Calculated properties

aqueous [HfF5(OH)]²⁻, octahedral, singlet
functional: B3LYP-D4/C-PCM with 12 explicit outer waters
mean bond length from Hf to F: 2.049 Å
mean bond length from Hf to hydroxide: 2.048 Å
number of hydrogen bonds donated to the outer waters: 1
number of hydrogen bonds accepted from the outer waters: 9

gas-phase reaction Ta(NtBu)(NEt2)3 → Ta(NtBu)H(NEt2)2 + EtN=CHMe
functional: ωB97M(2)//PBE0-D3(BJ)
remark: not checked against measurements
activation enthalpy at 298 K (one step): 167.3 kJ/mol